Within RPBE on r2SCAN geometries, Bi on Ta's site in amorphous Ru50Ta50 (mean over sites) (remark: the same calculation in r2SCAN missed its lab check; a learned potential made the glass; only 2 sites gave a value; sites were chosen for an easy hop of the host's atom) is found to have an activation energy of the vacancy hop relative to Ta's own (barrier difference less binding) of -0.99 eV.